Nb(110) clean surface, reaction AlMe3 → AlMe2* + Me* (dissociative adsorption), 1.23 nm² slab cell | r2SCAN+rVV10 | transition-state interatomic distance of the Al–C bond broken in the reaction 2.65 Å | lower limit of the transition-state imaginary frequency 214 1/cm